Calculated properties

At the DFT-r2SCAN level, CoSnO3 (R-3) shows a magnetic moment per atom of 0.60 μB per atom.

According to DFT-PBE, MnFeO₂ (I4₁/amd) has a magnetic moment per atom of 2.14 μB per atom.

According to LDA+U, CoCO3 (R-3c) (remark: not the ground state) has a magnetic moment per atom of 0.60 μB per atom.

At the PBE+D3(BJ) level, a 2D slab of VSnSe₄ (P2/m) (2L) shows a magnetic moment per atom of 0.15 μB per atom.

At the DFT-PBEsol level, MgCdHf₂Re₄Fe₄ (P1) shows a magnetic moment per atom of 0.37 μB per atom.

At the DFT (LDA) level, MnIrBr₆ (C2/c) shows a magnetic moment per atom of 0.50 μB per atom.

At the DFT-PBE level, the (11-20) surface of CoPd (R-3m) (8.0 Å film) shows a magnetic moment per atom of 1.13 μB per atom.

At the DFT-PBEsol level, the FeBC (101̄0) surface (P6₃mc) (7.1 Å thin film) (remark: doubtful: the cells may differ in a second way, such as a distortion that only some of them made, so their differences needn't come from the stated change) shows a magnetic moment per atom of 0.82 μB per atom.

At the DFT (LDA) level, CoNiSi2 (Pmm2) shows a magnetic moment per atom of 0.07 μB per atom.

According to DFT (LDA), a thin (101̄0)-oriented layer of Ti (roughly 14 Å in thickness, outermost Ti sites occupied by Ta) has a magnetic moment per atom of 0.00 μB per atom.

According to DFT-PBE, the Mo₄GaS₈ (001) surface (F4̄3m) (4.9 Å thin film) has a magnetic moment per atom of 0.07 μB per atom.

According to DFT-PBE, MnVO₄ (Cmmm) has a magnetic moment per atom of 0.63 μB per atom.